DFT results

* intermetallic V7Ir (space group I4/mmm, No. 139): r2SCAN meta-GGA unscreened free-electron (Drude) plasma energy 5.15 eV, minimum unscreened plasma energy over polarizations 4.17 eV, lowest plasmon frequency 10.90 eV, localized surface plasmon resonance quality factor −ε1/ε2 at 633 nm 0.07, solar absorptance αs (opaque) 35 %, luminous transmittance of a 10 nm thick film 16 %
* intermetallic CaAu8Bi3 (space group R3m, No. 160): r2SCAN meta-GGA unscreened free-electron (Drude) plasma energy 2.51 eV, minimum unscreened plasma energy over polarizations 2.44 eV, lowest plasmon frequency 11.29 eV, localized surface plasmon resonance quality factor −ε1/ε2 at 633 nm 0.07, solar absorptance αs (opaque) 40 %, luminous transmittance of a 10 nm thick film 17 %
* MgNi2Si (magnesium nickel silicide) (space group Pnma, No. 62): r2SCAN meta-GGA unscreened free-electron (Drude) plasma energy 3.60 eV, minimum unscreened plasma energy over polarizations 2.89 eV, lowest plasmon frequency 18.26 eV, localized surface plasmon resonance quality factor −ε1/ε2 at 633 nm 0.25, solar absorptance αs (opaque) 42 %, luminous transmittance of a 10 nm thick film 31 %
* CrNiSb2 (chromium nickel antimonide) (space group P-3m1, No. 164): r2SCAN meta-GGA unscreened free-electron (Drude) plasma energy 3.70 eV, minimum unscreened plasma energy over polarizations 2.79 eV, lowest plasmon frequency 16.57 eV, localized surface plasmon resonance quality factor −ε1/ε2 at 633 nm 0.09, solar absorptance αs (opaque) 43 %, luminous transmittance of a 10 nm thick film 27 %
* Zr2NiGe (zirconium nickel germanide) (space group P21/m, No. 11): r2SCAN meta-GGA unscreened free-electron (Drude) plasma energy 3.29 eV, minimum unscreened plasma energy over polarizations 2.74 eV, lowest plasmon frequency 17.08 eV, solar absorptance αs (opaque) 47 %, luminous transmittance of a 10 nm thick film 32 %, hyperbolic bandwidth 0.00 eV
* MoCr2B4 (molybdenum chromium boride) (space group Immm, No. 71): r2SCAN meta-GGA unscreened free-electron (Drude) plasma energy 2.71 eV, lowest plasmon frequency 23.51 eV, localized surface plasmon resonance quality factor −ε1/ε2 at 633 nm 0.20, solar absorptance αs (opaque) 40 %, luminous transmittance of a 10 nm thick film 23 %, average interband ε₂ between 800 and 2500 nm 53
* intermetallic Mg2Rh3In3 (space group Immm, No. 71): r2SCAN meta-GGA unscreened free-electron (Drude) plasma energy 4.46 eV, minimum unscreened plasma energy over polarizations 3.27 eV, lowest plasmon frequency 14.67 eV, localized surface plasmon resonance quality factor −ε1/ε2 at 633 nm 0.03, solar absorptance αs (opaque) 44 %, luminous transmittance of a 10 nm thick film 30 %
* intermetallic AuZn4 (space group I4/m, No. 87): r2SCAN meta-GGA unscreened free-electron (Drude) plasma energy 8.17 eV, minimum unscreened plasma energy over polarizations 8.05 eV, lowest plasmon frequency 11.66 eV, localized surface plasmon resonance quality factor −ε1/ε2 at 633 nm 1.3, solar absorptance αs (opaque) 18 %, luminous transmittance of a 10 nm thick film 17 %
* intermetallic V7W6 (space group R-3m, No. 166): r2SCAN meta-GGA unscreened free-electron (Drude) plasma energy 2.77 eV, minimum unscreened plasma energy over polarizations 2.53 eV, lowest plasmon frequency 23.73 eV, solar absorptance αs (opaque) 40 %, luminous transmittance of a 10 nm thick film 13 %, hyperbolic bandwidth 0.00 eV
* intermetallic Ti2NbCu2Zn5 (space group P4/mbm, No. 127): r2SCAN meta-GGA unscreened free-electron (Drude) plasma energy 2.20 eV, minimum unscreened plasma energy over polarizations 2.10 eV, lowest plasmon frequency 14.66 eV, localized surface plasmon resonance quality factor −ε1/ε2 at 633 nm 0.10, solar absorptance αs (opaque) 42 %, luminous transmittance of a 10 nm thick film 21 %
* Sc3HfP4 (scandium hafnium phosphide) (space group Cmmm, No. 65): r2SCAN meta-GGA unscreened free-electron (Drude) plasma energy 4.36 eV, lowest plasmon frequency 18.37 eV, solar absorptance αs (opaque) 58 %, luminous transmittance of a 10 nm thick film 35 %, hyperbolic bandwidth 0.00 eV, average interband ε₂ between 800 and 2500 nm 6.4
* LaCu2Sb2O4Te2 (space group I4/mmm, No. 139): r2SCAN+rVV10 unscreened free-electron (Drude) plasma energy 2.71 eV, minimum unscreened plasma energy over polarizations 0.70 eV, lowest plasmon frequency 1.40 eV, above-plasmon transparency window width 0.00 eV, solar absorptance αs (opaque) 66 %, luminous transmittance of a 10 nm thick film 61 %